Simulation summary

Crystal & Space group & System & Theory & Remark & Result \\
\hline
trigonal Ti2RhAl3 & P3m1 & - & PBEsol & - & E_form -0.32 eV/atom \\
YGaN2 & P-4m2 & +0.5% uniaxial strain along [100] & CAM-B3LYP & - & computed lowest direct band-gap energy E_dir 5.847 eV \\
tetragonal In2GaBi3 & I-4m2 & - & PBEsol & - & computed electronic band gap 0.00 eV \\
monoclinic HfMnAu4 & C2/m & +4.5% shear strain between [010] and [100] & LDA (VWN) & - & total magnetic moment per atom 0.70 Bohr magnetons per atom \\
Hf2NbSb & P4/mmm & - & HISS & - & atomic volume 20.5 Å^3/atom \\
rhombohedral Pb3HgSTe3 & R3m & - & r2SCAN0 & doubtful: this method may have relaxed the cell to another structure than the given one & atomic volume 31.6 Å^3/atom \\
LaIrZn & P-6m2 & - & WC & doubtful & average Fermi velocity 3.536 10⁵ m/s \\
monoclinic Ba2CdAl2O6 & C2/m & - & r2SCAN & doubtful & directional harmonic mean hole mass ⟨1/mh*⟩⁻¹ 1.503 m0 \\
trigonal Cd2Hg2SSe3 & P3m1 & - & PBEsol & - & bulk modulus B0 53 GPa \\
tetragonal Sc2HfAg & P4/mmm & - & MACE-MPA-0 (machine-learned potential) & - & atomic volume 21.7 Å^3/atom \\
1T-tantalum disulfide & - & - & r2SCAN+D3(BJ) & - & lowest Γ-point phonon frequency excluding acoustic modes (imaginary reported as negative) 224.8 cm-1 \\
InAlAsSb & Pmm2 & - & SCAN+rVV10 & - & computed electronic band gap 0.40 eV \\
cubic Zr4Rh4As3P & P-43m & - & PBEsol & - & bulk modulus B0 166 GPa \\
tetragonal Cu2GaAlTe4 & I-4 & - & MS-B86bl & doubtful & electron band mass 0.21 m0 \\
In2TeS & R3m & - & PET-MAD-S 1.6 (machine-learned potential) & - & atomic volume 27.4 Å^3/atom \\
cubic LaPt3B & Pm-3m & - & r2SCAN & - & atomic volume 17.1 Å^3/atom \\
tetragonal LaRu2Ga2C & P4/mmm & - & HSE06 & - & electronic DOS in a window of about ±0.2 eV centered on the Fermi energy 0.509 states/eV per atom \\
HfZrMn4 & F-43m & +0.5% uniaxial strain along [110] & PBEsol & - & lowest Γ-point phonon frequency excluding acoustic modes (imaginary reported as negative) 131.9 cm-1 \\
rhombohedral Y2InSe & R-3m & - & r2SCAN+SOC & - & atomic volume 26.6 Å^3/atom \\
monoclinic BaLiBSe3 & C2/m & at 6 GPa & PBEsol & without LO-TO splitting & highest phonon wavenumber at q = 0 (without LO–TO splitting) 756 cm-1 \\
hexagonal Ca3CuAl3Sn2 & P-62m & - & PET-OMAD-S (machine-learned potential) & - & Voigt–Reuss–Hill shear modulus 37.85 GPa; Hill-averaged Young's modulus 92.25 GPa; elastic stiffness constant C11 96.97 GPa; elastic stiffness constant C12 29.47 GPa; elastic stiffness constant C13 37.20 GPa; elastic stiffness constant C33 90.19 GPa \\
rhombohedral ordered Ge0.8Sn0.2 & R3m & - & r2SCAN+SOC & - & computed electronic band gap 0.00 eV \\
tetragonal Rb2SeI4 & I4/mmm & on the lattice of K2SeI4 & r2SCAN & without LO-TO splitting & highest phonon wavenumber at q = 0 (without LO–TO splitting) 142 cm-1 \\
Zr2ZnC & R-3m & - & PBEsol & - & lowest Γ-point phonon frequency excluding acoustic modes (imaginary reported as negative) 118.7 cm-1; basal-plane resistivity due to electron-phonon scattering at room temperature 17.58 micro-ohm cm; c-axis electron-phonon resistivity at room temperature 39.88 micro-ohm cm; electron-phonon coupling constant λ 0.252; mean free path le of conduction electrons at room temperature 9.289 nm \\